Q: What does rev-vdW-DF2 give for the band of the antisymmetric Si-C stretch of CH3 bonded to Si (mixed with the rock of CH3 bonded to Si; one mode per cell) at the reacting site after the step O-H* + SiMe3(NMe2) → O-SiMe3* + HNMe2 on α-cristobalite SiO2(101) surface with 4.9 single silanol groups per nm² (in-plane cell area of 1.6 nm²) (remark: not checked against measurements; the product may have lower forms; less sure, as it couples to atoms that were held)?
A: The IR intensity per cell from the dynamic dipole normal to the surface is 0.5 km/mol.